HfTi2MoN4 (P3m1), at 4.5 GPa | DFT (PBE) | DOS near EF (about ±0.2 eV): 0.574 states/eV per atom
MnZn3 (P4/mmm) | DFT (PBE) | lattice parameter along the a axis: 3.902 Å | lattice parameter c: 3.664 Å | mass per unit volume: 7.476 g/cc | average nearest-neighbor distance: 2.676 Å
Ta2Nb3N5 (C2/m), at 4 GPa | DFT (r2SCAN) | lattice parameter along the a axis: 10.31 Å | unit-cell edge length b: 3.072 Å | lattice parameter c: 7.839 Å | mass per unit volume: 11.10 g/cc | average nearest-neighbor distance: 2.150 Å | shortest N–neighbor distance in the first coordination shell: 2.114 Å
SnCl2, sheet, on the lattice of PbCl2 | DFT (PBEsol) | E_vac − E_CBM: 4.46 eV
Rb₃AuO₂ (R3̄c, #167) | SevenNet-0 (machine-learned potential) | enthalpy of formation: -0.99 eV atom⁻¹
Cu₂Al₂SSe₃ (C2, #5) | hybrid DFT (HSE06) | calculated bandgap energy: 2.30 eV
Cd2STe (R3m), +2% uniaxial strain along [1-100] | Stillinger-Weber (force field) | strain-induced change in total energy: 2.351 meV per atom | uniaxial normal stress (compression negative): 1.316 GPa
Ta₂WMoAl₁₂ (Pmmm, #47) | DFT (PBEsol) | volume per atom: 15.2 Å3/atom
Au₂O₃ (Fdd2, #43), +0.8% strain applied along the [001] axis | DFT (PBEsol) | me*: 0.93 m₀
Ti₄Si₃Ge (P2/m, #10) | SevenNet-l3i5 (machine-learned potential) (remark: doubtful; without LO-TO splitting) | highest Γ-point phonon frequency: 321 cm⁻¹
delta-Pd₂Al₃, -1.5% (112̄0) biaxial strain | DFT (PBEsol) | DOS near EF (about ±0.2 eV): 0.234 states/eV per atom | average in-plane normal stress (+ tensile, − compressive): -4.285 GPa
W₂S₃Te (Pmc2₁, #26) | PBE+D3(BJ) | volume per atom: 19.2 Å3/atom